Simulation summary

When Hf3NiGa2Al3 [P-62m] is calculated with r2SCAN, the electric field gradient Vzz at Hf is -5.25 ×10²¹ V/m², the quadrupole asymmetry parameter for hafnium is 0.22, the abs(CQ) for Hf is 428 MHz, the Hf NQR frequency ν_NQR (highest line) is 91.2 MHz, the electric field gradient Vzz at Ni is -1.87 ×10²¹ V/m² and the quadrupole asymmetry parameter for nickel is 0.00.
When TlBaMnCl5 [C2/c] is calculated with r2SCAN+U+rVV10, the electric field gradient Vzz at Mn is 1.53 ×10²¹ V/m², the quadrupole asymmetry parameter for manganese is 0.43, the abs(CQ) for Mn is 12.2 MHz and the Mn NQR frequency ν_NQR (highest line) is 3.54 MHz.
When PdPt3In [Pnma] is calculated with r2SCAN, the electric field gradient Vzz at Pd is -2.37 ×10²¹ V/m², the quadrupole asymmetry parameter for palladium is 0.36, the abs(CQ) for Pd is 37.9 MHz, the Pd NQR frequency ν_NQR (highest line) is 11.1 MHz, the electric field gradient Vzz at In is -1.55 ×10²¹ V/m² and the quadrupole asymmetry parameter for indium is 0.01.
We ran r2SCAN on YThPd2 [Amm2] and found that its electric field gradient Vzz at Y is -1.71 ×10²¹ V/m², its quadrupole asymmetry parameter for yttrium is 0.22, its electric field gradient Vzz at Th is -11.6 ×10²¹ V/m², its quadrupole asymmetry parameter for thorium is 0.76, its abs(CQ) for Th is 872 MHz and its Th NQR frequency ν_NQR (highest line) is 240 MHz.
We ran r2SCAN on La3MgNi8 [R3m] and found that its electric field gradient Vzz at Mg is -0.16 ×10²¹ V/m², its quadrupole asymmetry parameter for magnesium is 0.00, its abs(CQ) for Mg is 0.771 MHz and its Mg NQR frequency ν_NQR (highest line) is 0.231 MHz.
When C4H16Cd2O15S [C2/c] is calculated with r2SCAN+rVV10, the electric field gradient Vzz at Cd is -3.81 ×10²¹ V/m², the quadrupole asymmetry parameter for cadmium is 0.39, the electric field gradient Vzz at S is -0.31 ×10²¹ V/m², the quadrupole asymmetry parameter for sulfur is 0.50, the abs(CQ) for S is 0.527 MHz and the S NQR frequency ν_NQR (highest line) is 0.274 MHz.
When Au7Al3 [P63mc] is calculated with r2SCAN, the electric field gradient Vzz at Al is 0.55 ×10²¹ V/m², the quadrupole asymmetry parameter for aluminum is 0.39, the abs(CQ) for Al is 1.95 MHz and the Al NQR frequency ν_NQR (highest line) is 0.568 MHz.
We ran r2SCAN on CaYbGe2N4 [I-4] and found that its electric field gradient Vzz at Ca is 5.40 ×10²¹ V/m², its quadrupole asymmetry parameter for calcium is 0.00, its abs(CQ) for Ca is 5.32 MHz, its Ca NQR frequency ν_NQR (highest line) is 1.14 MHz, its electric field gradient Vzz at N is 4.18 ×10²¹ V/m² and its quadrupole asymmetry parameter for nitrogen is 0.31.
When ScRu2Ga2 [P4/mbm] is calculated with r2SCAN, the electric field gradient Vzz at Sc is 2.33 ×10²¹ V/m², the quadrupole asymmetry parameter for scandium is 0.00, the abs(CQ) for Sc is 12.4 MHz, the Sc NQR frequency ν_NQR (highest line) is 2.66 MHz, the electric field gradient Vzz at Ru is -5.86 ×10²¹ V/m² and the quadrupole asymmetry parameter for ruthenium is 0.10.
We ran r2SCAN on Y2NiPt3Si4 [P-4m2] and found that its electric field gradient Vzz at Y is 3.31 ×10²¹ V/m², its quadrupole asymmetry parameter for yttrium is 0.16, its electric field gradient Vzz at Ni is 0.11 ×10²¹ V/m², its quadrupole asymmetry parameter for nickel is 0.00, its abs(CQ) for Ni is 0.427 MHz and its Ni NQR frequency ν_NQR (highest line) is 0.213 MHz.
When GdBi2O4Cl [P4/mmm] is calculated with r2SCAN, the electric field gradient Vzz at Gd is -7.24 ×10²¹ V/m², the quadrupole asymmetry parameter for gadolinium is 0.00, the abs(CQ) for Gd is 222 MHz, the Gd NQR frequency ν_NQR (highest line) is 111 MHz, the electric field gradient Vzz at Bi is -24.0 ×10²¹ V/m² and the quadrupole asymmetry parameter for bismuth is 0.00.
We ran r2SCAN on Mg2Pd6B [Fm-3m] and found that its electric field gradient Vzz at Mg is 0.00 ×10²¹ V/m², its electric field gradient Vzz at Pd is -3.37 ×10²¹ V/m², its quadrupole asymmetry parameter for palladium is 0.00, its abs(CQ) for Pd is 53.8 MHz, its Pd NQR frequency ν_NQR (highest line) is 16.2 MHz and its electric field gradient Vzz at B is 0.00 ×10²¹ V/m².
We ran r2SCAN on Y2Nb4Ga3C3 [C2/c] and found that its electric field gradient Vzz at Y is 4.31 ×10²¹ V/m² and its quadrupole asymmetry parameter for yttrium is 0.48.
We ran r2SCAN on K2BaMo2O8 [R-3m] and found that its electric field gradient Vzz at K is -2.55 ×10²¹ V/m², its quadrupole asymmetry parameter for potassium is 0.00, its abs(CQ) for K is 3.72 MHz, its K NQR frequency ν_NQR (highest line) is 1.86 MHz, its electric field gradient Vzz at Ba is -21.4 ×10²¹ V/m² and its quadrupole asymmetry parameter for barium is 0.00.
We ran r2SCAN+U on CaFeSiO5 [C2/c] and found that its electric field gradient Vzz at Si is 1.68 ×10²¹ V/m² and its quadrupole asymmetry parameter for silicon is 0.11.
When ThSe2I2 [P-1] is calculated with r2SCAN+rVV10, the electric field gradient Vzz at Th is 1.99 ×10²¹ V/m², the quadrupole asymmetry parameter for thorium is 0.70, the abs(CQ) for Th is 150 MHz and the Th NQR frequency ν_NQR (highest line) is 41.6 MHz.
We ran r2SCAN on Hf3Zr3MnSn2 [P-62m] and found that its electric field gradient Vzz at Hf is 14.6 ×10²¹ V/m², its quadrupole asymmetry parameter for hafnium is 0.04, its abs(CQ) for Hf is 1188 MHz, its Hf NQR frequency ν_NQR (highest line) is 255 MHz, its electric field gradient Vzz at Zr is -1.90 ×10²¹ V/m² and its quadrupole asymmetry parameter for zirconium is 0.72.
We ran r2SCAN+rVV10 on C8H14N4S [P-1] and found that its electric field gradient Vzz at S is 22.6 ×10²¹ V/m², its quadrupole asymmetry parameter for sulfur is 0.35, its abs(CQ) for S is 38.0 MHz and its S NQR frequency ν_NQR (highest line) is 19.4 MHz.
When Co5RhIr4 [P-1] is calculated with r2SCAN, the electric field gradient Vzz at Rh is 3.92 ×10²¹ V/m² and the quadrupole asymmetry parameter for rhodium is 0.01.
We ran r2SCAN+rVV10 on In2ZrNb2S6 [R32] and found that its electric field gradient Vzz at S is 2.48 ×10²¹ V/m², its quadrupole asymmetry parameter for sulfur is 0.69, its abs(CQ) for S is 4.15 MHz and its S NQR frequency ν_NQR (highest line) is 2.24 MHz.
When C17H15NO5 [P-1] is calculated with r2SCAN+rVV10, the electric field gradient Vzz at N is -2.51 ×10²¹ V/m², the quadrupole asymmetry parameter for nitrogen is 0.12, the abs(CQ) for N is 1.24 MHz and the N NQR frequency ν_NQR (highest line) is 0.969 MHz.
When C12H32N2O20P4Sn6 [P-1] is calculated with r2SCAN+rVV10, the electric field gradient Vzz at N is -2.40 ×10²¹ V/m², the quadrupole asymmetry parameter for nitrogen is 0.53, the abs(CQ) for N is 1.19 MHz and the N NQR frequency ν_NQR (highest line) is 1.05 MHz.
When CaBeB2O5 [P21/c] is calculated with r2SCAN, the electric field gradient Vzz at Ca is -4.32 ×10²¹ V/m², the quadrupole asymmetry parameter for calcium is 0.31, the abs(CQ) for Ca is 4.26 MHz, the Ca NQR frequency ν_NQR (highest line) is 0.905 MHz, the electric field gradient Vzz at Be is 0.184 ×10²¹ V/m² and the quadrupole asymmetry parameter for beryllium is 0.77.
We ran r2SCAN on NaAg2AsO4 [I-42m] and found that its electric field gradient Vzz at As is 0.047 ×10²¹ V/m², its quadrupole asymmetry parameter for arsenic is 0.00, its abs(CQ) for As is 0.350 MHz, its As NQR frequency ν_NQR (highest line) is 0.175 MHz, its electric field gradient Vzz at O is 12.4 ×10²¹ V/m² and its quadrupole asymmetry parameter for oxygen is 0.14.
When KYC8O8 [P4/mcc] is calculated with r2SCAN, the electric field gradient Vzz at K is 2.43 ×10²¹ V/m², the quadrupole asymmetry parameter for potassium is 0.00, the abs(CQ) for K is 3.55 MHz, the K NQR frequency ν_NQR (highest line) is 1.77 MHz, the electric field gradient Vzz at Y is 3.98 ×10²¹ V/m² and the quadrupole asymmetry parameter for yttrium is 0.00.
We ran r2SCAN+rVV10 on Y[B(OH)4](SO4)·2H2O [P-1] and found that its electric field gradient Vzz at Y is -6.69 ×10²¹ V/m², its quadrupole asymmetry parameter for yttrium is 0.26, its electric field gradient Vzz at B is 0.21 ×10²¹ V/m², its quadrupole asymmetry parameter for boron is 0.11, its abs(CQ) for B is 0.204 MHz and its B NQR frequency ν_NQR (highest line) is 0.102 MHz.
When CaMg2Zn10 [Fmmm] is calculated with r2SCAN, the electric field gradient Vzz at Ca is 0.86 ×10²¹ V/m², the quadrupole asymmetry parameter for calcium is 0.01, the abs(CQ) for Ca is 0.853 MHz, the Ca NQR frequency ν_NQR (highest line) is 0.183 MHz, the electric field gradient Vzz at Mg is 0.61 ×10²¹ V/m² and the quadrupole asymmetry parameter for magnesium is 0.78.
When thallium gallium diselenide [I4/mcm] is calculated with r2SCAN+rVV10, the electric field gradient Vzz at Tl is 1.17 ×10²¹ V/m², the quadrupole asymmetry parameter for thallium is 0.00, the electric field gradient Vzz at Ga is -1.91 ×10²¹ V/m², the quadrupole asymmetry parameter for gallium is 0.00, the abs(CQ) for Ga is 7.91 MHz and the Ga NQR frequency ν_NQR (highest line) is 3.96 MHz.
When V3Ga2Al [Cmmm] is calculated with r2SCAN, the electric field gradient Vzz at Ga is -6.16 ×10²¹ V/m², the quadrupole asymmetry parameter for gallium is 0.08, the abs(CQ) for Ga is 25.5 MHz, the Ga NQR frequency ν_NQR (highest line) is 12.8 MHz, the electric field gradient Vzz at Al is -2.21 ×10²¹ V/m² and the quadrupole asymmetry parameter for aluminum is 0.12.
We ran r2SCAN on MgZr5Sn3 [P63/mcm] and found that its electric field gradient Vzz at Mg is -1.54 ×10²¹ V/m², its quadrupole asymmetry parameter for magnesium is 0.00, its abs(CQ) for Mg is 7.43 MHz, its Mg NQR frequency ν_NQR (highest line) is 2.23 MHz, its electric field gradient Vzz at Sn is -6.72 ×10²¹ V/m² and its quadrupole asymmetry parameter for tin is 0.57.
We ran r2SCAN on La2Zn5Ge [Cmcm] and found that its electric field gradient Vzz at Ge is -5.15 ×10²¹ V/m², its quadrupole asymmetry parameter for germanium is 0.14, its abs(CQ) for Ge is 24.4 MHz and its Ge NQR frequency ν_NQR (highest line) is 4.06 MHz.
We ran r2SCAN on Ti2GeC [R-3m] and found that its electric field gradient Vzz at Ti is 0.83 ×10²¹ V/m², its quadrupole asymmetry parameter for titanium is 0.00, its abs(CQ) for Ti is 4.94 MHz, its Ti NQR frequency ν_NQR (highest line) is 1.06 MHz, its electric field gradient Vzz at Ge is -22.6 ×10²¹ V/m² and its quadrupole asymmetry parameter for germanium is 0.00.